First-principles data

compound, space group, system, theory, result
SrPb₂F₆, "Immm, no. 71", "(001) surface, 12.4 Å film", HSE06, ionization energy 7.10 eV
CaPtGe, "P31m, no. 157", "V_Pt× center (next to 3 Ca and 6 Ge), 27-atom cell", optB88-vdW, density of states within about 0.4 eV of the Fermi level 0.553 states/eV per atom